DFT results

According to transition-state theory on optB88-vdW//r2SCAN+rVV10 (no better than guessing on published processes), the initial uptake of HfCl4 after the inhibitor pyridine (100 Pa; a layer with a one-molecule gap in each cell wherever it stays) on bare Cu(111) versus methylated amorphous SiO2 (a model of SiOCH), with 2.8 Si-CH3 and 1.4 OH per nm² (precursor at 10 Pa) (remark: r2SCAN+rVV10 missed its lab check on sticking probabilities; first steps on ideal surfaces, not a film's selectivity; one patch of a glass that a learned potential made; the limits are for a further step that takes 1 s or no time; the slab may have a lower form; this approach missed its lab check on selectivity; uptake on Cu(111) is rough) has a lower bound on the base-10 logarithm of the uptake rate on Cu(111) relative to SiOCH at 150 °C of -8.0, a lower bound on the base-10 logarithm of the uptake rate on Cu(111) relative to SiOCH at 250 °C of -9.0, a lower bound on the base-10 logarithm of the uptake rate on Cu(111) relative to SiOCH at 350 °C of -9.5, an upper limit of log10 of the uptake rate on Cu(111) over that on SiOCH at 150 °C of 0.1, an upper limit of log10 of the uptake rate on Cu(111) over that on SiOCH at 250 °C of 0.5 and an upper limit of log10 of the uptake rate on Cu(111) over that on SiOCH at 350 °C of 1.0.